Calculated properties

1. fluorinated ZnO(101̄0) (wurtzite) with F at 11.9 per nm², surface Zn atom (bonded to O and 2 F, and to Cl of the adsorbate; 0.2 Å below the adsorbate-free surface's top heavy atom) beside intact adsorbed SiMe3Cl, coverage 0.75 per nm²: r2SCAN ΔSCF on r2SCAN+rVV10 geometries (remark: its lab check passed, but had no case like this; the surface is metastable, as it has a lower form; its calibration, in a metal, may not carry over; at best metastable, as a reacted form is lower; a bond of the surface opens) Zn 2p3/2 binding energy (referenced to the vacuum level of the adsorbate-free surface, calibrated to one measured line) 1028.69 eV